Simulation summary

Within r2SCAN+rVV10, an unsupported 8-cation-layer HfO2 (011) slab cleaved from the centrosymmetric orthorhombic Pbcn phase (reference cell for hkl: 4.9 × 5.7 × 5.2 Å, adsorbate loading per face: 2 H2O per 38 Å²) (remark: not checked against measurements; sensitive to the arrangement of H) is found to have an effective coordination number in cation layer 7 (counted from the face with the higher vacuum level) of 5.8 and an effective coordination number in cation layer 8 (counted from the face with the higher vacuum level) of 5.2.
Within r2SCAN+rVV10, a free-standing (112) film of 8 cation layers cut from tetragonal (P42/nmc) Hf0.5Zr0.5O2 (indexed on a 3.6 × 3.6 × 5.2 Å cell, Hf and Zr in alternate planes, with 2 H2O taken up on each face per 37 Å² cell) (remark: not checked against measurements; it may have no barrier to the lower form; sensitive to the arrangement of H; only metastable) is found to have an effective coordination number in cation layer 7 (counted from the face with the higher vacuum level) of 6.2 and an effective coordination number in cation layer 8 (counted from the face with the higher vacuum level) of 6.4.